| formula | symmetry | functional | result |
|---|---|---|---|
| Ca2GeI6 | P-31m, No. 162 | r2SCAN+rVV10 | m_h (∥ ab) 2.0 mₑ; hole effective mass along the c axis 0.93 mₑ |
| Ba4Fe5O15Sr | P4/mmm, No. 123 | r2SCAN+U | principal EFG component V_zz at the Sr site -0.42 ×10²¹ V/m²; asymmetry parameter of the electric field gradient at Sr 0.00; Sr NQCC (absolute value) 3.09 MHz; maximum strontium nuclear quadrupole resonance (NQR) frequency 0.515 MHz |
| hexagonal GeMnNi | - | r2SCAN meta-GGA | bulk modulus B_0 138 GPa |
| LiY2OsO6 | P21/c | HSE06 hybrid DFT | computed direct gap E_g^dir 2.45 eV |
| Br9CaCs3In2 | P-3m1, No. 164 | r2SCAN+rVV10 | centroid of the occupied Br 4p PDOS (E_F = 0) -3.71 eV |
| GaInTe4Zn | I-4, No. 82 | r2SCAN+rVV10 | bulk modulus B 35.0 GPa |
| BaRhF5 | P212121 | r2SCAN meta-GGA | linear pressure coefficient of E_g 22.5 meV/GPa; computed band gap volume deformation potential -1.22 eV; computed volume deformation potential of the minimum direct band gap -1.26 eV; bulk modulus B 54.5 GPa |
| Cl8CuK2U | P2/m, No. 10 | HSE06 hybrid DFT | computed direct gap E_g^dir 1.19 eV |
| HgCr2Se4 | Fd-3m | r2SCAN with spin–orbit coupling | Cr orbital magnetic moment (spin quantization axis along a) -0.008 μB; Se orbital magnetic moment (spin quantization axis along a) 0.002 μB |
| Bi5ClSr8 | I-4, No. 82 | r2SCAN shifted to the HSE06 gap with spin–orbit coupling | long-wavelength index of refraction 3.20; high-frequency dielectric constant ε_∞ 10.2; n(589 nm) 3.54; long-wavelength birefringence 0.090; Δn at 589 nm 0.040; direct-transition absorption onset at α = 1 × 10⁴ cm⁻¹ 0.72 eV |
| AgBaGe3Sr | Fmmm, No. 69 | r2SCAN meta-GGA | Re(ε) at 633 nm 8.6; imaginary dielectric function ε_2(633 nm) 16 |
| La2CuZn7 | P-4m2 | r2SCAN meta-GGA | formation energy from the elements -0.33 eV atom⁻¹ |
| CoCu2In2PdZr2 | P-4m2, No. 115 | r2SCAN meta-GGA | shear elastic modulus 55.9 GPa; modulus of elasticity in tension 147 GPa; ν 0.32; ρ 8.80 g/cm3; bulk modulus B 135 GPa; A^U 1.1 |
| Co3Sc2V | R-3m, No. 166 | r2SCAN meta-GGA | shear elastic modulus 65.7 GPa; modulus of elasticity in tension 174 GPa; ν 0.32; ρ 6.40 g/cm3; bulk modulus B 162 GPa; A^U 1.1 |
| S6Sb3Y | P21/m, No. 11 | r2SCAN+rVV10 | per-atom electron population of the occupied Y(4d) states 1.8; per-atom electron population of the occupied Sb(5s) states 1.9; occupied Sb 5s band center relative to the valence band maximum -8.43 eV; per-atom electron population of the occupied Sb(5p) states 2.4; per-atom electron population of the occupied S(3p) states 4.6; occupied S 3p band center relative to the valence band maximum -2.83 eV |
| Ag2NiPdF6 | P-1 | r2SCAN+U | atomic volume 13.4 Å³ per atom |